DFT results

## methylated a-SiO2 representing SiOCH, with surface densities of 2.8 nm⁻² for Si-CH3 and 1.4 nm⁻² for OH, benzenethiol adsorbed, 1.45 nm² cell
HSE06-D3(BJ)//r2SCAN+rVV10 results
remark: not checked against measurements; one patch of a glass that a learned potential made; the slab may have a lower form
energy change on adsorption of the intact molecule (negative if bound): -0.98 eV